DFT results

| Formula | Space group | Case | Functional | Result |
|---|---|---|---|---|
| Au2As3 | C2/m | - | hybrid DFT (HSE06) | calculated band gap 0.34 eV |
| (010)-oriented Ge3STe2 surface | Cm | film 6.1 angstroms in thickness | HSE06@PBE | CBM depth below vacuum 4.07 eV |
| (010)-oriented PdNiGeSi surface | Pmn2_1 | film 17.1 angstroms in thickness | DFT (PBE) | electronic density of states near the Fermi level (within about 0.2 eV) 0.419 states/eV per atom |
| LiAl5O8 | Pmna | - | rigid-ion Morse (force field) | V/N 8.6 Å^3/atom |
| B2S2Te | P-3m1 | free-standing 2D crystal, 2-layer stack | PBE+D3(BJ) | cleavage energy 0.46 J/m^2 |
| HfZrTi2Nb2N6 | C2 | - | DFT (r2SCAN) | theoretical density 8.182 g cm⁻³; avg. NN distance r_NN 2.165 Å; a-axis length 5.389 Å; unit-cell parameter b 9.416 Å; lattice parameter c 5.386 Å; lattice parameter β (conventional cell) 109.4 degrees |
| IrNi3Ge2Si2 | Pm | - | MACE-MPA-0 (machine-learned potential) | G_H 69.68 GPa; Young's modulus (Voigt–Reuss–Hill average) 181.5 GPa; polycrystalline Poisson's ratio ν (Hill average) 0.302 |
| Na3YCl6 | R-3 | (11-20) surface, 10.5 Å film | PET-MAD-S 1.6 (machine-learned potential) | γ_surf 0.32 J/m^2 |